Within DFT-r2SCAN, an In atom (bonded to 4 O; to 5 O without the defect; 2.52 Å from the defect) at an O vacancy with one H 2.8 Å away (charge -1; as H on metal; the missing O was bonded to 3 In; the metals nearest to the vacant site are In at 1.9 Å, In at 2.0 Å, In at 2.5 Å, In at 3.1 Å and In at 3.2 Å) in amorphous 4:2:3 indium-gallium-zinc oxide (remark: not checked against measurements; a learned potential made the glass; metals trap two of the electrons, and in HSE06 such forms are almost never as stable as charge +1; without the cell's charged background, about 0.2 eV higher per unit of positive charge; with the core hole its sign may differ) is found to have an initial-state indium 1s core-electron binding energy minus its mean value in the film without defects of 0.27 eV and an initial-state indium 1s core-electron binding energy minus that of the same atom without the defect of 0.39 eV.
Within DFT-HSE06, a zirconium atom occupying a silicon lattice site paired with interstitial copper (Zr(Si)–Cu(i)) in alpha-quartz SiO2 in P3221 (charge 0, spin 1/2, about C1 symmetry, nucleus: Cu with 3 O at 2.13 to 2.44 Å and 1 Zr at 2.61 Å, part of the defect and with the most spin) (remark: transition-metal guests' couplings missed their lab check; this charge is never the stable one; much of the isotropic part may be the PAW potential's error; the orbital term is left out, and may be large) is found to have a ⁶³Cu isotropic hyperfine constant of 4046 MHz.
Within r2SCAN+rVV10, NiCp2 adsorbed on bare monoclinic HfO2(-111) (undissociated, 0.76 molecules/nm²) is found to have an adsorbate net charge from Bader analysis of 0.07 e, a vacuum-level change caused by the adsorbate of -0.82 eV and an absolute value of the Hirshfeld magnetic moment on the adsorbate of 1.94 μ_B.
a freestanding (100)-oriented Hf0.5Zr0.5O2 thin film 3 cation layers thick, cut from the ferroelectric orthorhombic Pca2_1 phase (adsorbate-free, polar along c, Hf and Zr ordered in alternate layers) was studied in r2SCAN+rVV10 (remark: not checked against measurements; it may have no barrier to the lower form; only metastable), where its effective coordination number CN_eff for cation plane 1, starting from the surface with positive polarization charge equals 4.9, its effective coordination number CN_eff for cation plane 2, starting from the surface with positive polarization charge equals 6.4 and its effective coordination number CN_eff for cation plane 3, starting from the surface with positive polarization charge equals 4.8.